Calculated properties

Task: estimate the r²SCAN+U result for MnO(OH) in Pnma (at 300 K).
Answer: a-axis lattice thermal conductivity of a single 100 nm grain 4.1 W/m-K, κ<sub>L</sub> along b in a single 100 nm grain 30 W/m-K and c-axis lattice thermal conductivity of a single 100 nm grain 6.2 W/m-K

Q: What does r2SCAN give for RbDyO2 in R-3m (at 600 K)?
A: The a-axis lattice thermal conductivity of a single 100 nm grain is 3.7 W/m-K, the κ<sub>L</sub> along b in a single 100 nm grain is 3.7 W/m-K and the c-axis lattice thermal conductivity of a single 100 nm grain is 1.7 W/m-K.

Task: estimate the r²SCAN+U result for Mg2FePtO6 in R3 (at 300 K).
Answer: a-axis lattice thermal conductivity of a single 100 nm grain 5.6 W/m-K, κ<sub>L</sub> along b in a single 100 nm grain 5.6 W/m-K and c-axis lattice thermal conductivity of a single 100 nm grain 4.8 W/m-K

Task: estimate the r²SCAN+rVV10 result for Cs2Gd6N2Te7 in C2/m (at 600 K).
Answer: a-axis lattice thermal conductivity of a single 100 nm grain 0.29 W/m-K, κ<sub>L</sub> along b in a single 100 nm grain 0.87 W/m-K and c-axis lattice thermal conductivity of a single 100 nm grain 0.32 W/m-K

Q: What does r²SCAN+rVV10 give for Ba4Ga2Te2S5 in P4/mbm (at 300 K)?
A: The a-axis lattice thermal conductivity of a single 100 nm grain is 1.2 W/m-K, the κ<sub>L</sub> along b in a single 100 nm grain is 1.2 W/m-K and the c-axis lattice thermal conductivity of a single 100 nm grain is 1.4 W/m-K.

Task: estimate the r²SCAN+rVV10 result for BaMgBiF in P4/nmm (at 600 K).
Answer: a-axis lattice thermal conductivity of a single 100 nm grain 1.6 W/m-K, κ<sub>L</sub> along b in a single 100 nm grain 1.6 W/m-K and c-axis lattice thermal conductivity of a single 100 nm grain 1.1 W/m-K

Task: estimate the r2SCAN result for Ho2CuGe4O12 in P-1, No. 2 (absolute temperature 600 K).
Answer: a-axis lattice thermal conductivity of a single 100 nm grain 1.8 W/m-K, κ<sub>L</sub> along b in a single 100 nm grain 1.9 W/m-K and c-axis lattice thermal conductivity of a single 100 nm grain 1.8 W/m-K

Q: What does r2SCAN give for Sr<sub>2</sub>TeF<sub>2</sub> in I4/mmm (at 300 K)?
A: The a-axis lattice thermal conductivity of a single 100 nm grain is 3.5 W/m-K, the κ<sub>L</sub> along b in a single 100 nm grain is 3.5 W/m-K and the c-axis lattice thermal conductivity of a single 100 nm grain is 1.9 W/m-K.

Task: estimate the r²SCAN+U result for MnGe<sub>2</sub>O<sub>6</sub> in P4<sub>2</sub>/mnm (at 600 K).
Answer: a-axis lattice thermal conductivity of a single 100 nm grain 10 W/m-K, κ<sub>L</sub> along b in a single 100 nm grain 10 W/m-K and c-axis lattice thermal conductivity of a single 100 nm grain 13 W/m-K

Q: What does r2SCAN give for HfGd<sub>2</sub>O<sub>5</sub> in C2/c (at 600 K)?
A: The a-axis lattice thermal conductivity of a single 100 nm grain is 1.4 W/m-K, the κ<sub>L</sub> along b in a single 100 nm grain is 1.3 W/m-K and the c-axis lattice thermal conductivity of a single 100 nm grain is 1.2 W/m-K.

Q: What does r2SCAN give for ZnNdSbO in P4/nmm (at 300 K)?
A: The a-axis lattice thermal conductivity of a single 100 nm grain is 3.3 W/m-K, the κ<sub>L</sub> along b in a single 100 nm grain is 3.3 W/m-K and the c-axis lattice thermal conductivity of a single 100 nm grain is 1.2 W/m-K.

Task: estimate the r2SCAN result for YBO<sub>3</sub> in P-1 (at 300 K).
Answer: a-axis lattice thermal conductivity of a single 100 nm grain 3.1 W/m-K, κ<sub>L</sub> along b in a single 100 nm grain 3.1 W/m-K and c-axis lattice thermal conductivity of a single 100 nm grain 2.9 W/m-K